First-principles data

Task: estimate the PBE result for Ag2CuNiIn8 in P422.
Answer: volume 22 A^3/atom

Task: estimate the PBE result for the (001) face of CoFe in Imma, #74 (d_slab = 8.1 Å).
Answer: net magnetic moment μ 2.3 μB/atom

Q: What does PBE give for Mn₃Ir in P6₃/mmc, #194 (remark: doubtful: the run may have ended in a false, metastable or unconverged electronic or spin state)?
A: The density of states within about 0.4 eV of the Fermi energy is 1.079 states/eV per atom.

Q: What does r²SCAN+rVV10 give for the Cr_Bi defect (site 1 of 2) in Bi₂Se₃ in Pnma, #62 (12.5% Cr doping)?
A: The total magnetic moment per cell is 3 Bohr magnetons and the largest local spin magnetic moment μ_spin is 3.254 Bohr magnetons.

Task: estimate the PET-OMAD-S (machine-learned potential) result for MoW₂Sn₆ in C222, #21.
Answer: isotropic aggregate VS 2.458 km/s and Debye temperature (elastic) 305.5 K

Task: estimate the LDA result for the (101) surface of LaRu2P2 in I4/mmm (7.5 Å film).
Answer: work function 4.9 eV

Q: What does PBEsol give for Pb3S2Se in Immm?
A: The length of lattice vector a is 4.218 Å, the unit-cell parameter b is 5.978 Å, the c lattice constant is 12.66 Å, the density is 7.954 g/cm³, the average nearest-neighbor distance is 2.955 Å and the minimum nearest-neighbour distance is 2.944 Å.

Q: What does PBE give for Ga6P5N in P31m?
A: The density is 4.269 g/cm³, the average nearest-neighbor distance is 2.212 Å, the length of lattice vector a is 6.526 Å, the c lattice constant is 6.194 Å, the mean interatomic distance between phosphorus and its 4 nearest neighbouring atoms is 2.379 Å and the mean interatomic distance between nitrogen and its 4 nearest neighbouring atoms is 2.025 Å.

Q: What does LDA give for AlAs?
A: The calculated E_gap is 1.3 eV.
In experiments on it, the band gap is 2.2 eV (0 K).

Q: What does PBE give for the (10-10) surface of In2AlP3 in P-3m1 (6.6 Å film)?
A: The average nearest-neighbor distance is 2.555 Å, the film thickness (nucleus to nucleus) is 6.902 Å and the minimum nearest-neighbour distance is 2.412 Å.

Task: estimate the r²SCAN+D3(BJ) result for a two-dimensional crystal of Sb₂SeTe₂ in R3m, #160 (2-layer).
Answer: orientationally averaged effective hole mass (harmonic average) 1.257 m₀

Q: What does r2SCAN give for the (0001) face of hcp Ni in P6₃/mmc, #194 (d_slab = 12.1 Å) (remark: doubtful: it includes the strain energy of another functional's geometry)?
A: The surface energy per unit area is 2.0 J/m2.
As measured, Ni (Fm-3m) has a mean surface energy of 1.94 J/m² (at melting point, in vacuum, zero creep).